Calculated properties

Compound & Space group & Functional & Result \\
\hline
Cs2Pt(CO3)2 & C2/m, monoclinic & DFT (r2SCAN) & 2p orbital population per O atom (occupied states) 4.8; barycentre of the filled part of the O 2p band referenced to the valence band edge Ev -4.54 eV \\
LiPdGeO4 & Imma, orthorhombic & DFT (r2SCAN) & 2p orbital population per O atom (occupied states) 5.0; barycentre of the filled part of the O 2p band referenced to the valence band edge Ev -4.27 eV \\
FrAgThS3 & Cmcm, orthorhombic & r2SCAN+rVV10 & 4d orbital population per Ag atom (occupied states) 9.8; barycentre of the filled part of the Ag 4d band referenced to the valence band edge Ev -3.34 eV; 6d orbital population per Th atom (occupied states) 2.3; 5f orbital population per Th atom (occupied states) 0.7; barycentre of the filled part of the Th 5f band referenced to the valence band edge Ev -1.15 eV; 3p orbital population per S atom (occupied states) 4.8 \\
Y2Ni3Ga & P63/mmc, hexagonal & DFT (r2SCAN) & 4p orbital population per Ga atom (occupied states) 2.6; centre of gravity of the occupied Ga 4p states with respect to the Fermi energy -2.88 eV \\
Cu2CdGeSe3S & Cm, monoclinic & DFT (r2SCAN) & 4p orbital population per Ge atom (occupied states) 2.2; 4p orbital population per Se atom (occupied states) 4.7; barycentre of the filled part of the Se 4p band referenced to the valence band edge Ev -3.63 eV; 3p orbital population per S atom (occupied states) 4.8; barycentre of the filled part of the S 3p band referenced to the valence band edge Ev -4.21 eV \\
HfFe4Sn & F-43m & DFT (r2SCAN) & 5p orbital population per Sn atom (occupied states) 3.3; centre of gravity of the occupied Sn 5p states with respect to the Fermi energy -3.70 eV \\
Sr2LuTaO6 & P21/c & DFT (r2SCAN) & 2p orbital population per O atom (occupied states) 5.1; barycentre of the filled part of the O 2p band referenced to the valence band edge Ev -1.87 eV \\
RbTaCl6 & C2/c, monoclinic & r2SCAN+rVV10 & 4p orbital population per Rb atom (occupied states) 6.0; barycentre of the filled part of the Rb 4p band referenced to the valence band edge Ev -8.53 eV; 5d orbital population per Ta atom (occupied states) 3.2; 3p orbital population per Cl atom (occupied states) 5.4; barycentre of the filled part of the Cl 3p band referenced to the valence band edge Ev -1.53 eV \\
Ra2CmOsO6 & Fm-3m & DFT (r2SCAN) & Cm 6d orbital occupancy per atom 1.4; occupied Cm 6d band center relative to the VBM -4.26 eV; Cm 5f orbital occupancy per atom 7.2; occupied Cm 5f band center relative to the VBM -1.57 eV; 5d orbital population per Os atom (occupied states) 5.3; barycentre of the filled part of the Os 5d band referenced to the valence band edge Ev -4.30 eV \\
Ba2OTe & P4/nmm, tetragonal & r2SCAN+rVV10 & 5p orbital population per Te atom (occupied states) 5.3; barycentre of the filled part of the Te 5p band referenced to the valence band edge Ev -0.83 eV \\
MnPd5Au2 & Pbam, orthorhombic & DFT (r2SCAN) & 3d orbital population per Mn atom (occupied states) 5.4; centre of gravity of the occupied Mn 3d states with respect to the Fermi energy -3.01 eV; 4d orbital population per Pd atom (occupied states) 9.4; centre of gravity of the occupied Pd 4d states with respect to the Fermi energy -2.29 eV; 5d orbital population per Au atom (occupied states) 9.7; centre of gravity of the occupied Au 5d states with respect to the Fermi energy -4.25 eV \\
C13H14F3NO3 & P21, monoclinic & r2SCAN+rVV10 & 2p orbital population per C atom (occupied states) 2.6; barycentre of the filled part of the C 2p band referenced to the valence band edge Ev -4.75 eV; 1s orbital population per H atom (occupied states) 0.7; barycentre of the filled part of the H 1s band referenced to the valence band edge Ev -5.32 eV; 2p orbital population per O atom (occupied states) 4.6; barycentre of the filled part of the O 2p band referenced to the valence band edge Ev -4.47 eV \\
Y6C2I7 & C2/m, monoclinic & r2SCAN+rVV10 & 4d orbital population per Y atom (occupied states) 2.0; 2p orbital population per C atom (occupied states) 3.4; centre of gravity of the occupied C 2p states with respect to the Fermi energy -2.30 eV; 5p orbital population per I atom (occupied states) 5.2; centre of gravity of the occupied I 5p states with respect to the Fermi energy -4.43 eV \\
CaAg2TiF8 & P2/m, monoclinic & DFT (r2SCAN) & 4d orbital population per Ag atom (occupied states) 9.9; barycentre of the filled part of the Ag 4d band referenced to the valence band edge Ev -0.97 eV; 3d orbital population per Ti atom (occupied states) 1.7; barycentre of the filled part of the Ti 3d band referenced to the valence band edge Ev -6.00 eV; 2p orbital population per F atom (occupied states) 5.6; barycentre of the filled part of the F 2p band referenced to the valence band edge Ev -4.47 eV \\
Rb4La3AcTe8 & R-3m, rhombohedral & r2SCAN+rVV10 & 4p orbital population per Rb atom (occupied states) 6.0; barycentre of the filled part of the Rb 4p band referenced to the valence band edge Ev -10.66 eV; 5d orbital population per La atom (occupied states) 1.8; 4f orbital population per La atom (occupied states) 0.2; barycentre of the filled part of the La 4f band referenced to the valence band edge Ev -0.64 eV; 6d orbital population per Ac atom (occupied states) 1.9 \\
K3Tl3ZrO8 & R-3m, rhombohedral & DFT (r2SCAN) & 3p orbital population per K atom (occupied states) 5.9; barycentre of the filled part of the K 3p band referenced to the valence band edge Ev -12.21 eV; 6s orbital population per Tl atom (occupied states) 0.8; barycentre of the filled part of the Tl 6s band referenced to the valence band edge Ev -5.08 eV; 6p orbital population per Tl atom (occupied states) 0.7; barycentre of the filled part of the Tl 6p band referenced to the valence band edge Ev -2.63 eV \\
Sc4SiAsTe2 & P2/m & DFT (r2SCAN) & 4p orbital population per As atom (occupied states) 4.1; centre of gravity of the occupied As 4p states with respect to the Fermi energy -3.26 eV; 5s orbital population per Te atom (occupied states) 1.7; centre of gravity of the occupied Te 5s states with respect to the Fermi energy -12.24 eV; 5p orbital population per Te atom (occupied states) 4.7; centre of gravity of the occupied Te 5p states with respect to the Fermi energy -3.85 eV \\
ScCo2SiB & I4mm, tetragonal & DFT (r2SCAN) & 3d orbital population per Sc atom (occupied states) 1.9; centre of gravity of the occupied Sc 3d states with respect to the Fermi energy -2.62 eV; 3d orbital population per Co atom (occupied states) 7.9; centre of gravity of the occupied Co 3d states with respect to the Fermi energy -2.15 eV; 3p orbital population per Si atom (occupied states) 3.0; centre of gravity of the occupied Si 3p states with respect to the Fermi energy -4.03 eV \\
Y4Ni2Ga5 & P2/m, monoclinic & DFT (r2SCAN) & 4p orbital population per Ga atom (occupied states) 2.2; centre of gravity of the occupied Ga 4p states with respect to the Fermi energy -2.43 eV \\
Ni2RuS4 & Imma & DFT (r2SCAN) & 3d orbital population per Ni atom (occupied states) 8.6; centre of gravity of the occupied Ni 3d states with respect to the Fermi energy -2.45 eV; 4d orbital population per Ru atom (occupied states) 6.8; centre of gravity of the occupied Ru 4d states with respect to the Fermi energy -2.86 eV; 3p orbital population per S atom (occupied states) 4.5; centre of gravity of the occupied S 3p states with respect to the Fermi energy -4.47 eV \\
PtSbAs & P21/c & DFT (r2SCAN) & 4s orbital population per As atom (occupied states) 1.7; centre of gravity of the occupied As 4s states with respect to the Fermi energy -11.45 eV; 4p orbital population per As atom (occupied states) 3.5; centre of gravity of the occupied As 4p states with respect to the Fermi energy -3.86 eV \\
Pu2Cl3F & C2/m, monoclinic & r2SCAN+U & 2p orbital population per F atom (occupied states) 5.5; centre of gravity of the occupied F 2p states with respect to the Fermi energy -8.18 eV \\
Th2U2N7 & Fd-3m, cubic & DFT (r2SCAN) & 6d orbital population per Th atom (occupied states) 1.7; centre of gravity of the occupied Th 6d states with respect to the Fermi energy -2.58 eV; 5f orbital population per Th atom (occupied states) 0.6; centre of gravity of the occupied Th 5f states with respect to the Fermi energy -1.32 eV; 6d orbital population per U atom (occupied states) 1.9; centre of gravity of the occupied U 6d states with respect to the Fermi energy -3.17 eV \\
Zr5Pb3Sn & P63/mcm, hexagonal & DFT (r2SCAN) & 4d orbital population per Zr atom (occupied states) 3.1; centre of gravity of the occupied Zr 4d states with respect to the Fermi energy -1.62 eV; 6s orbital population per Pb atom (occupied states) 1.5; centre of gravity of the occupied Pb 6s states with respect to the Fermi energy -9.11 eV; 6p orbital population per Pb atom (occupied states) 2.9; centre of gravity of the occupied Pb 6p states with respect to the Fermi energy -2.56 eV \\